DFT results

Calculations on a 4-atom Fe cluster on bare TiC(100) (lowest form found, unreacted with the surface) with r2SCAN+rVV10 (remark: this method missed its lab check) yield an energy released per atom when isolated adatoms aggregate into the cluster (positive if exothermic) of 0.80 eV, a detachment energy of one atom to an isolated adatom of 1.55 eV, an E_form per atom (vs. bulk metal) of 1.04 eV, an E_bind per atom, free-atom reference (positive = stable) of 3.84 eV and an energy to split into supported clusters of 2 and 2 atoms of 1.85 eV. Calculations on 6-atom palladium cluster on the (111) surface of rhodium (lowest form found, unreacted with the surface) with GGA-PBEsol (remark: the same calculation in r2SCAN+rVV10 missed its lab check; a larger cell may hold a lower, longer shape) yield an energy released per atom when isolated adatoms aggregate into the cluster (positive if exothermic) of 0.47 eV, a detachment energy of one atom to an isolated adatom of 0.75 eV, an E_form per atom (vs. bulk metal) of 0.25 eV, an E_bind per atom, free-atom reference (positive = stable) of 4.19 eV, an energy to split into supported clusters of 4 and 2 atoms of 1.13 eV and an energy to split into supported clusters of 3 and 3 atoms of 1.14 eV. Calculations on a 6-atom Mg cluster on the bare TaC(100) surface (lowest form found, unreacted with the surface) with r2SCAN+rVV10 (remark: this method missed its lab check; a larger cell may hold a lower, longer shape) yield an energy released per atom when isolated adatoms aggregate into the cluster (positive if exothermic) of 0.71 eV, a detachment energy of one atom to an isolated adatom of 1.25 eV, an E_form per atom (vs. bulk metal) of -0.18 eV, an E_bind per atom, free-atom reference (positive = stable) of 1.99 eV, an energy to split into supported clusters of 4 and 2 atoms of 1.11 eV and an energy to split into supported clusters of 3 and 3 atoms of 1.25 eV. With r2SCAN+rVV10, we obtain for Fe_n (n = 3) on bare rutile-phase TiO2(110) (lowest form found, unreacted with the surface) (remark: this method missed its lab check; depends on the slab's thickness) an energy released per atom when isolated adatoms aggregate into the cluster (positive if exothermic) of 0.39 eV, a detachment energy of one atom to an isolated adatom of 0.58 eV, an E_form per atom (vs. bulk metal) of 1.67 eV and an E_bind per atom, free-atom reference (positive = stable) of 3.22 eV. With r2SCAN+rVV10, we obtain for adsorbed Mn cluster of size n = 3 on Si(111) whose top Si atoms each carry one H (lowest form found, including any reaction with the surface) (remark: this method missed its lab check; an atom lies within the surface; includes the cost of raising sunken adatoms to the surface; it reacts with the surface, and a lower structure may well be missing; its magnetic state differs between methods) an energy released per atom when isolated adatoms aggregate into the cluster (positive if exothermic) of 0.39 eV. Calculations on the clean W-terminated WC(0001) surface with an adsorbed Sb_2 cluster (lowest form found, unreacted with the surface) with r2SCAN+rVV10 (remark: this method missed its lab check) yield an energy released per atom when isolated adatoms aggregate into the cluster (positive if exothermic) of -0.04 eV, a detachment energy of one atom to an isolated adatom of -0.08 eV and an E_bind per atom, free-atom reference (positive = stable) of 4.60 eV. Calculations on a 4-atom bismuth cluster on oxygen-covered Mo(110) (1/2 monolayer, three-fold hollows, 2×1) (lowest form found, unreacted with the surface) with GGA-PBEsol (remark: the same calculation in r2SCAN+rVV10 missed its lab check; a larger cell may hold a lower, longer shape; the flat form isn't level) yield an energy released per atom when isolated adatoms aggregate into the cluster (positive if exothermic) of -0.19 eV, a detachment energy of one atom to an isolated adatom of -0.69 eV, an E_bind per atom, free-atom reference (positive = stable) of 3.08 eV and an energy to split into supported clusters of 2 and 2 atoms of -0.70 eV. Calculations on a 2-atom Mn cluster on bare β-Si3N4(0001) (lowest form found, unreacted with the surface) with HSE06+D3(BJ)//r2SCAN+rVV10 (remark: the same calculation in r2SCAN+rVV10 missed its lab check; the flat form may be barely stable, or a saddle; the surface is metastable, as it has a lower form) yield an energy released per atom when isolated adatoms aggregate into the cluster (positive if exothermic) of -0.62 eV, a detachment energy of one atom to an isolated adatom of -1.24 eV and an E_bind per atom, free-atom reference (positive = stable) of 3.53 eV. With HSE06+D3(BJ)//r2SCAN+rVV10, we obtain for niobium cluster (n = 4) on a bare alpha-phase Al2O3(0001) substrate (lowest form found, unreacted with the surface) (remark: the same calculation in r2SCAN+rVV10 missed its lab check; the flat form isn't level) an energy released per atom when isolated adatoms aggregate into the cluster (positive if exothermic) of 1.48 eV, an E_bind per atom, free-atom reference (positive = stable) of 4.69 eV and an energy to split into supported clusters of 2 and 2 atoms of 3.26 eV. With HSE06+D3(BJ)//r2SCAN+rVV10, we obtain for Nb_6 cluster on the clean m-HfO2(-111) surface (lowest form found, unreacted with the surface) (remark: the same calculation in r2SCAN+rVV10 missed its lab check; rests on an intact structure that is metastable against reacting with the surface) an energy released per atom when isolated adatoms aggregate into the cluster (positive if exothermic) of 2.21 eV. Calculations on monolayer WS2 with an adsorbed Sn_3 cluster (lowest form found, unreacted with the surface) with rev-vdW-DF2 (remark: the same calculation in r2SCAN+rVV10 missed its lab check) yield an energy released per atom when isolated adatoms aggregate into the cluster (positive if exothermic) of 1.20 eV and a detachment energy of one atom to an isolated adatom of 1.82 eV. Calculations on the Re_3 cluster on H-terminated 4H-SiC(0001) (one H per top-layer Si atom) (lowest form found, including any reaction with the surface) with rev-vdW-DF2 (remark: the same calculation in r2SCAN+rVV10 missed its lab check; it reacts with the surface, and a lower structure may well be missing) yield an energy released per atom when isolated adatoms aggregate into the cluster (positive if exothermic) of 1.57 eV, an E_form per atom (vs. bulk metal) of 3.24 eV and an E_bind per atom, free-atom reference (positive = stable) of 4.84 eV. Calculations on Pt5 on θ-TaN(0001) terminated by a full NH layer in place of the next N (lowest form found, unreacted with the surface) with r2SCAN+rVV10 (remark: this method missed its lab check; a larger cell may hold a lower, longer shape; rests on an intact structure that is metastable against reacting with the surface; the program warned about an electronic state; the slab's magnetism may be an artefact; an idealized termination) yield an energy released per atom when isolated adatoms aggregate into the cluster (positive if exothermic) of 1.80 eV, a detachment energy of one atom to an isolated adatom of 2.72 eV, an E_form per atom (vs. bulk metal) of 2.31 eV, an E_bind per atom, free-atom reference (positive = stable) of 3.80 eV and an energy to split into supported clusters of 3 and 2 atoms of 2.98 eV. With r2SCAN+rVV10, we obtain for a 2-atom Fe cluster on bare GaAs(110) (lowest form found, unreacted with the surface) (remark: this method missed its lab check; an atom lies within the surface; rests on an intact structure that is metastable against reacting with the surface; the flat form isn't level) an energy released per atom when isolated adatoms aggregate into the cluster (positive if exothermic) of 0.20 eV, a detachment energy of one atom to an isolated adatom of 0.40 eV, an E_form per atom (vs. bulk metal) of 1.89 eV and an E_bind per atom, free-atom reference (positive = stable) of 3.00 eV. With GGA-PBEsol, we obtain for a 2-atom Re cluster on monolayer MoSe2 (lowest form found, unreacted with the surface) (remark: the same calculation in r2SCAN+rVV10 missed its lab check; rests on an intact structure that is metastable against reacting with the surface) an energy released per atom when isolated adatoms aggregate into the cluster (positive if exothermic) of 1.64 eV, a detachment energy of one atom to an isolated adatom of 3.27 eV, an E_form per atom (vs. bulk metal) of 5.21 eV and an E_bind per atom, free-atom reference (positive = stable) of 3.57 eV. Calculations on a 2-atom In cluster on bare C54-TiSi2(001) (lowest form found, unreacted with the surface) with GGA-PBEsol (remark: the same calculation in r2SCAN+rVV10 missed its lab check; rests on an intact structure that is metastable against reacting with the surface; the thin slab distorts; the surface is metastable, as it has a lower form) yield an energy released per atom when isolated adatoms aggregate into the cluster (positive if exothermic) of 0.25 eV, a detachment energy of one atom to an isolated adatom of 0.49 eV and an E_bind per atom, free-atom reference (positive = stable) of 2.87 eV.